{"formula": "PdZrMoSe6", "sg": "No. 8", "xc": "optB88-vdW", "density of states within about 0.4 eV of the Fermi level [states/eV per atom]": 0.305}
{"formula": "Mo4N3", "sg": "No. 44", "case": "point defect O_N (site 2 of 2), x_O = 16.7%", "xc": "PBEsol", "density of states within about 0.4 eV of the Fermi level [states/eV per atom]": 0.451}
{"formula": "Sc4SbTe3", "sg": "No. 65", "case": "point defect V_Sc^0 (next to 1 Sb and 5 Te), 32 atoms per supercell", "xc": "HSE06", "density of states within about 0.4 eV of the Fermi level [states/eV per atom]": 0.469}
{"formula": "ZrMoSeTe3", "sg": "No. 156", "case": "point defect Zr_Mo^0, 24 atoms per supercell", "xc": "TM", "density of states within about 0.4 eV of the Fermi level [states/eV per atom]": 0.625}
{"formula": "CdSn3Te4", "sg": "No. 123", "xc": "r²SCAN", "remark": "doubtful", "density of states within about 0.4 eV of the Fermi level [states/eV per atom]": 0.148}
{"formula": "BaSrPt2Ga2", "sg": "P-3m1", "xc": "PBEsol", "density of states within about 0.4 eV of the Fermi level [states/eV per atom]": 0.637}
{"formula": "SrPt2CuSi2", "sg": "No. 164", "case": "point defect Ge_Si, 1 in every 8 substituted", "xc": "HISS", "density of states within about 0.4 eV of the Fermi level [states/eV per atom]": 0.245}
{"formula": "TiPtSe3Te", "sg": "No. 156", "xc": "LDA", "density of states within about 0.4 eV of the Fermi level [states/eV per atom]": 0.486}
{"formula": "Nb2WMo4", "sg": "No. 160", "xc": "r²SCAN+rVV10", "density of states within about 0.4 eV of the Fermi level [states/eV per atom]": 0.482}
{"formula": "A15 Cr3Ge", "case": "point defect Ag_Cr, 1 in every 24 substituted", "xc": "N12", "density of states within about 0.4 eV of the Fermi level [states/eV per atom]": 0.874}
{"formula": "Ti2C", "sg": "No. 227", "xc": "r²SCAN", "density of states within about 0.4 eV of the Fermi level [states/eV per atom]": 0.489}
{"formula": "La9CoNi2Bi3", "sg": "No. 164", "xc": "r²SCAN", "density of states within about 0.4 eV of the Fermi level [states/eV per atom]": 0.993}
{"formula": "Ta3Nb5", "sg": "No. 123", "case": "point defect V_Nb^0 (site 3 of 3), 32 atoms per supercell", "xc": "HSE06", "density of states within about 0.4 eV of the Fermi level [states/eV per atom]": 1.113}
{"formula": "AgInSe2", "sg": "No. 166", "case": "point defect Bi_Se, x_Bi = 12.5%", "xc": "HSE12", "density of states within about 0.4 eV of the Fermi level [states/eV per atom]": 0.247}
{"formula": "Ti4ZnN2", "sg": "No. 63", "case": "point defect O_i^0, 42 atoms per supercell", "xc": "HSE06", "density of states within about 0.4 eV of the Fermi level [states/eV per atom]": 0.327}
{"formula": "Ga5Al7", "sg": "No. 12", "xc": "PBEsol", "density of states within about 0.4 eV of the Fermi level [states/eV per atom]": 0.390}